First-principles data

Formula, Space group, Functional, ΔE_f [eV atom⁻¹]
Au2Ti2C, "R-3m, #166", PET-OMAD-S (machine-learned potential), -0.63